Simulation summary

- InGaZnO4 (P2/m), Al on Zn's site next to interstitial O, Ga and Zn ordered in rows, charge -1, on the O site with 2 Ga at 1.89 to 1.90 Å and 2 Zn at 1.99 to 2.34 Å, atom: Zn with 6 O at 2.00 to 2.23 Å, 2.0 Å from the defect: r²SCAN net Bader charge on Zn in the ground state 1.37 e, Bader charge difference Δq of Zn (defective minus pristine crystal) 0.04 e